{"compound": "Ge2(SH)2S3", "space_group": "P-1", "method": "r2SCAN+rVV10", "change of the mean refractive index with pressure [10⁻³ per GPa]": 128.52, "largest stress-optic coefficient [per TPa]": 60.76, "largest acousto-optic figure of merit for longitudinal sound [10⁻¹⁵ s³/kg]": 247.2, "largest Brillouin figure n⁷p²/ρv [10⁻⁹ m² s/kg]": 2632}
{"compound": "B1 caesium hydride", "method": "r2SCAN+rVV10", "change of the mean refractive index with pressure [10⁻³ per GPa]": 45.99, "largest stress-optic coefficient [per TPa]": 22.7, "largest acousto-optic figure of merit for longitudinal sound [10⁻¹⁵ s³/kg]": 36.7, "largest Brillouin figure n⁷p²/ρv [10⁻⁹ m² s/kg]": 310.3}
{"compound": "TlBa2PaO6", "space_group": "C2/m", "method": "r2SCAN meta-GGA", "change of the mean refractive index with pressure [10⁻³ per GPa]": -2.89, "largest stress-optic coefficient [per TPa]": 18.16, "largest acousto-optic figure of merit for longitudinal sound [10⁻¹⁵ s³/kg]": 2.60, "largest Brillouin figure n⁷p²/ρv [10⁻⁹ m² s/kg]": 62.9}
{"compound": "rubidium dichloroiodate", "space_group": "R-3m", "method": "r2SCAN+rVV10", "change of the mean refractive index with pressure [10⁻³ per GPa]": 44.25, "largest stress-optic coefficient [per TPa]": 24.9, "largest acousto-optic figure of merit for longitudinal sound [10⁻¹⁵ s³/kg]": 67.16, "largest Brillouin figure n⁷p²/ρv [10⁻⁹ m² s/kg]": 962.3}